tetragonal ordered Ga0.2Al0.8P [I-4, #82], (100)-oriented surface, 13.1 Å slab / SevenNet-0 (machine-learned potential) / surface energy 1.33 J/m^2
Au3In2Sb [C2/m], (010) surface, 10.5 Å film / DFT-PBE (remark: doubtful: it includes the strain energy of another functional's geometry) / surface energy 0.35 J/m^2
monoclinic ordered GeSe0.5Te0.5 [Cm, #8], (010)-oriented surface, 12.1 Å slab / DFT-PBEsol / surface energy 0.35 J/m^2
orthorhombic CaMgSi [Pnma, #62], (010)-oriented surface, 4.4 Å slab / PET-OMAD-S (machine-learned potential) / surface energy 0.91 J/m^2
monoclinic GaInS3 [Cc, #9], (010)-oriented surface, 6.7 Å slab / AM05 (remark: doubtful: it includes the strain energy of another functional's geometry) / surface energy 0.36 J/m^2
Pt3PdBi8 [R-3], (0001) surface, 11.7 Å film / DFT-PBE / surface energy 0.75 J/m^2
matlockite-type BaFCl [P4/nmm], (100) surface, 8.9 Å film / rev-vdW-DF2 (remark: doubtful: it includes the strain energy of another functional's geometry) / surface energy 0.54 J/m^2
hexagonal LiPt [P-6m2, #187], (11-20)-oriented surface, 8.3 Å slab / DFT-PBE / surface energy 1.50 J/m^2
monoclinic CoCu [C2/m, #12], (100)-oriented surface, 4.1 Å slab / PET-OMat-S (machine-learned potential) / surface energy 1.76 J/m^2
LiAlO2 [P41212], (001) surface, 14.1 Å film / DFT-PBE (remark: doubtful: it includes the strain energy of another functional's geometry) / surface energy 1.59 J/m^2
CdZn2S3 [I-4m2], (100) surface, 5.9 Å film / PBEsol+D3(BJ) (remark: doubtful: it includes the strain energy of another functional's geometry) / surface energy 0.83 J/m^2
monoclinic Ni3Pd2 [C2/m, #12], (001)-oriented surface, 10.9 Å slab / MACE-MPA-0 (machine-learned potential) / surface energy 1.92 J/m^2
orthorhombic BNi [Cmcm, #63], (001)-oriented surface, 5.9 Å slab / MACE-MPA-0 (machine-learned potential) / surface energy 2.72 J/m^2
C40 NbSi2 [P6_222, #180], (0001)-oriented surface, 4.4 Å slab / DFT-PBEsol / surface energy 2.36 J/m^2
gamma''-NbNi3 [I4/mmm, #139], (100)-oriented surface, 3.6 Å slab / DFT-r2SCAN (remark: doubtful: it includes the strain energy of another functional's geometry) / surface energy 2.76 J/m^2
orthorhombic AsNbPTa [Imm2, #44], (010)-oriented surface, 3.4 Å slab / PET-OMAD-S (machine-learned potential) / surface energy 2.09 J/m^2